Computed values

intermetallic La2Rh3Zn (10-10) surface in P63/mmc, d_slab = 14.5 Å / HSE06 / average DOS within approximately ±0.2 eV of the Fermi level: 0.533 states/eV per atom
intermetallic La3RuSn (010) surface in P21/m, d_slab = 10.9 Å / HISS / average DOS within approximately ±0.2 eV of the Fermi level: 0.608 states/eV per atom
intermetallic Ti4Al5 (110) surface in I4/mmm, d_slab = 6.1 Å / PBEsol / average DOS within approximately ±0.2 eV of the Fermi level: 1.212 states/eV per atom
ordered Ba1.5Ca0.5Mg (110) surface in P4/mmm, d_slab = 9.0 Å / HISS+SOC / average DOS within approximately ±0.2 eV of the Fermi level: 1.155 states/eV per atom
intermetallic NbAu2 (10-10) surface in P6/mmm, d_slab = 4.0 Å / HSE06 / average DOS within approximately ±0.2 eV of the Fermi level: 1.036 states/eV per atom
intermetallic Nb4Au (100) surface in C2/m, d_slab = 6.7 Å / r2SCAN / average DOS within approximately ±0.2 eV of the Fermi level: 1.465 states/eV per atom
intermetallic MoCo3 (100) surface in Pmmn, d_slab = 4.0 Å / r2SCAN (remark: doubtful) / average DOS within approximately ±0.2 eV of the Fermi level: 0.922 states/eV per atom / electron spin polarization in an energy window around EF: -10.09 % / largest atomic spin magnetic moment: 1.432 Bohr magnetons
Sc4Pt2CuZn, (11-20) film, about 9 Å thick ({110} on the underlying cubic axes), with Au for the outermost Cu / MVS / average DOS within approximately ±0.2 eV of the Fermi level: 0.711 states/eV per atom
intermetallic RuNi2Cu2Al5 in P4/mmm / r2SCAN / average DOS within approximately ±0.2 eV of the Fermi level: 0.303 states/eV per atom
intermetallic MnRuNiAl (110) surface in F-43m, d_slab = 8.2 Å / LDA / average DOS within approximately ±0.2 eV of the Fermi level: 1.009 states/eV per atom / electron spin polarization in an energy window around EF: 33.20 % / largest atomic spin magnetic moment: 3.459 Bohr magnetons
Cr2PdTe6 (chromium palladium telluride) in P-31m, 2D slab, number of layers: 1 / r2SCAN / average DOS within approximately ±0.2 eV of the Fermi level: 0.290 states/eV per atom / electron spin polarization in an energy window around EF: 28.74 % / largest atomic spin magnetic moment: 3.063 Bohr magnetons
intermetallic TiV3 (100) surface in P4/nmm, d_slab = 4.5 Å / PBEsol / average DOS within approximately ±0.2 eV of the Fermi level: 1.276 states/eV per atom
ScGeTe3 in P21/m, sheet, 1 layer / r2SCAN / average DOS within approximately ±0.2 eV of the Fermi level: 0.349 states/eV per atom
Pd2Cu2Sn in C2/m / HSE06 / average DOS within approximately ±0.2 eV of the Fermi level: 0.298 states/eV per atom
intermetallic Au3CuGa2 (010) surface in Pmmn, d_slab = 10.7 Å / GAM / average DOS within approximately ±0.2 eV of the Fermi level: 0.315 states/eV per atom
intermetallic PtAg3 (311) surface in Pm-3m, d_slab = 3.6 Å / PBEsol (remark: doubtful) / average DOS within approximately ±0.2 eV of the Fermi level: 0.401 states/eV per atom
Hf4BiAsP2 (11-20) surface in P-6m2, d_slab = 9.3 Å / r2SCAN / average DOS within approximately ±0.2 eV of the Fermi level: 0.360 states/eV per atom
intermetallic Au8In (100) surface in C2/m, d_slab = 8.6 Å / LDA (remark: doubtful) / average DOS within approximately ±0.2 eV of the Fermi level: 0.324 states/eV per atom
intermetallic Hf4Ru3Ir, film with its surfaces parallel to the (100) planes, approx. thickness: 11 Å, orientation: {110} (parent cubic basis), substitution: Fe for outermost Ru / mBEEF / average DOS within approximately ±0.2 eV of the Fermi level: 0.417 states/eV per atom / electron spin polarization in an energy window around EF: -20.37 % / largest atomic spin magnetic moment: 1.844 Bohr magnetons
intermetallic NbAu2Ag, film with its surfaces parallel to the (110) planes, t ≈ 8 Å, outermost Ag atoms replaced with Cu / PBEsol (remark: doubtful) / average DOS within approximately ±0.2 eV of the Fermi level: 0.829 states/eV per atom
Ag3Ga2, (0001) film, about 11 Å thick / LDA / average DOS within approximately ±0.2 eV of the Fermi level: 0.272 states/eV per atom
intermetallic Ba3AuAg3, film with its surfaces parallel to the (100) planes, ca. 11 Å thick, in the ordered crystal's own setting / r2SCAN / average DOS within approximately ±0.2 eV of the Fermi level: 0.593 states/eV per atom
intermetallic Ba6Au2Al (100) surface in Fmmm, d_slab = 5.7 Å / LDA / average DOS within approximately ±0.2 eV of the Fermi level: 1.172 states/eV per atom
PrB4 (praseodymium boride) in P4/mbm, (100) surface plane, d_slab = 7.1 Å / PBEsol / average DOS within approximately ±0.2 eV of the Fermi level: 1.439 states/eV per atom / electron spin polarization in an energy window around EF: 77.69 % / largest atomic spin magnetic moment: 1.965 Bohr magnetons